{"formula": "Al4C2SO", "sg": "Pm", "xc": "PBE+D2", "remark": "doubtful: it includes the strain energy of another functional's geometry", "ΔE_mix vs. R3m Al₂CO and R3m Al₂CS [meV per atom]": 33.48}